DFT results

1. L10 GaMn (No. 123): r²SCAN with spin-orbit coupling in second variation orbital moment mL of the most magnetic atom calculated with r²SCAN 0.006 Bohr magnetons